Crystal	Case	Theory	Remark	Result
AlMe2(OiPr) adsorbed on α-quartz SiO2(0001) with 9.7 geminal silanols per nm²	coverage 0.70 per nm², intact	ωB97M-V//r²SCAN+rVV10	the same calculation in r2SCAN+rVV10 missed its lab check; counts from the monomer, though the vapour can be largely dimers	adsorbate binding energy Eb (more negative = stronger binding) -1.47 eV
EtOH adsorbed on Si(100)-(2×1), with one H on each dimer atom	coverage 0.85 per nm², intact	r²SCAN+rVV10	not checked against measurements	adsorbate binding energy Eb (more negative = stronger binding) -0.33 eV
SiMe3(OH) adsorbed on amorphous HfO2 with 6.7 OH per nm²	coverage 0.84 per nm², intact	rev-vdW-DF2//r²SCAN+rVV10	not checked against measurements; one small patch, and a learned potential made the glass	adsorbate binding energy Eb (more negative = stronger binding) -1.11 eV
SiBr2 on Mo(111)	-	optB88-vdW//rev-vdW-DF2	the same calculation in rev-vdW-DF2 missed its lab check	adsorption energy ΔE_ads (exothermic negative) -3.70 eV; energy of formation from HBr(g), SiH4(g) and H2(g) -3.97 eV
RuCpEt(CO)2 adsorbed on hydroxylated α-Al2O3(0001), with 15.3 bridging OH per nm²	coverage 0.73 per nm², intact	HSE06-D3//r²SCAN+rVV10	not checked against measurements	adsorbate binding energy Eb (more negative = stronger binding) -0.92 eV